First-principles data

a single Ir adatom at an A step (with a square microfacet) of Au(111) by RPBE (remark: the adatom is metastable, as it's lower once it enters or rearranges the surface) → ΔE(terrace → step foot) -1.064 eV